We ran DFT (r2SCAN) on the (100) surface of Cu5Pd2Rh in I4/mmm (3.8 Å film) and found that its mean nearest-neighbour distance is 2.478 angstrom, its film thickness t from the outermost nuclear positions is 2.015 angstrom and its minimum distance between any two atoms is 2.427 angstrom. When the (100) surface of FeTlSe2 in C2/m (5.1 Å film) is calculated with hybrid DFT (HSE06), the net magnetization is 0.8 μ_B/atom. When aluminum incorporated on the germanium sublattice (AlGe) (4-fold site) in Ir4La2Ge3Si in C222 (1 in 9) is calculated with vdW-DF-cx, the density of states within about 0.4 eV of the Fermi energy is 0.550 states/eV per atom. When the (100) surface of Nb2Mo3 in C2/m (6.5 Å film) is calculated with DFT (r2SCAN), the mean nearest-neighbour distance is 2.623 angstrom, the film thickness t from the outermost nuclear positions is 4.910 angstrom and the minimum distance between any two atoms is 2.600 angstrom. When Al3Pt2La in P6/mmm is calculated with hybrid DFT (HSE06), the density of states within about 0.4 eV of the Fermi energy is 0.422 states/eV per atom. We ran DFT (r2SCAN) on Zn4FeSc5 in P4/mmm (remark: without LO-TO splitting) and found that its highest-frequency Γ mode without LO–TO splitting is 301 cm-1. When palladium incorporated on the tungsten sublattice (PdW) in tetragonal WO3 in P4/ncc (1 in 8) is calculated with vdW-DF-C09, the net μ_spin per cell is 2 Bohr magnetons and the maximum atom-resolved spin moment is 0.875 Bohr magnetons. We ran HISS on the (11-20) surface of Ga2Zn2YSr in P-3m1 (8.9 Å film) and found that its E_vac − EF is 3.6 eV.